DFT results

An O atom (bonded to 1 Al at 1.96 Å and 2 Zr at 1.99 to 2.13 Å; 2.3 Å from the defect's centre; 0.9 Å into the amorphous ZrO2 from the interface) at an O vacancy (charge 0; 1.1 Å into the amorphous Al2O3 from the interface) in a stack of amorphous ZrO2 on amorphous Al2O3 was studied in HSE06 (remark: one small model of the interface), where its q_IAO(O) in the ground state equals -0.81 e. Within HSE06, an O atom (bonded to 1 O at 1.19 Å; 2.9 Å from the defect's centre; 1.6 Å into the amorphous InGaZnO4 from the interface) at a Ga vacancy with added H (charge +2; spin moment 2 μB; 2.2 Å into the amorphous InGaZnO4 from the interface) in a stack of a-SiO2/a-InGaZnO4 stack (model 2) (remark: one small model of the interface; includes a wider rearrangement of the stack; atoms move off their sites) is found to have a q_IAO(O) in the ground state of 0.10 e. Within HSE06, an O atom (bonded to 3 Hf at 2.02 to 2.29 Å; 2.1 Å from the defect's centre; 5.6 Å into the amorphous HfO2 from the other interface) at an O vacancy (charge +2; 5.8 Å into the amorphous HfO2 from the interface) in a stack of all-amorphous HfO2-on-InGa3Zn2O8 stack (remark: one small model of the interface) is found to have a q_IAO(O) in the ground state of -0.79 e. An O atom (bonded to 5 Hf at 2.13 to 2.79 Å; 2.3 Å from the defect's centre; 6.1 Å into the amorphous HfO2 from the other interface) at an O vacancy (charge +2; 6.1 Å into the amorphous HfO2 from the interface) in a stack of amorphous HfO2 on single-layer MoS2 was studied in HSE06 on HSE06+D3(BJ) geometries (remark: one small model of the interface; includes a wider rearrangement of the stack), where its q_IAO(O) in the ground state equals -0.83 e. Within HSE06 on HSE06+D3(BJ) geometries, an O atom (bonded to 2 Hf at 1.92 to 1.96 Å with an angle of 137°; 4.7 Å from the defect's centre; 6.6 Å into the amorphous HfO2 from the other interface) at an O vacancy (charge 0; 5.2 Å into the amorphous HfO2 from the interface) in a stack of amorphous HfO2 on monolayer WS2 (remark: one small model of the interface) is found to have a q_IAO(O) in the ground state of -0.72 e. Within HSE06, an O atom (bonded to 4 Hf at 2.13 to 2.30 Å; 3.4 Å from the defect's centre; 1.4 Å into the amorphous HfO2 from the interface) at interstitial H (charge +1; 1.9 Å into the amorphous HfO2 from the interface) in a stack of all-amorphous HfO2-on-Al2O3 stack (remark: one small model of the interface; includes a wider rearrangement of the stack) is found to have a q_IAO(O) in the ground state of -0.79 e. Within HSE06, an O atom (bonded to 3 Al at 1.73 to 2.06 Å; 4.7 Å from the defect's centre; 4.2 Å into the amorphous Al2O3 from the other interface) at an O vacancy (charge 0; 3.3 Å into the amorphous Al2O3 from the interface) in a stack of all-amorphous Al2O3-on-In3GaZn2O8 stack (remark: one small model of the interface) is found to have a q_IAO(O) in the ground state of -0.92 e. Within HSE06, an O atom (bonded to 1 Si at 1.80 Å and 2 Al at 1.84 to 1.95 Å; 1.8 Å from the defect's centre; 1.6 Å into the amorphous Al2O3 from the interface) at a Si dangling bond (backed by two Si and one O) (charge +1; 0.1 Å into the Si from the interface) in a stack of Al2O3 layer on the (001) surface of silicon (remark: one small model of the interface) is found to have a q_IAO(O) in the ground state of -0.83 e.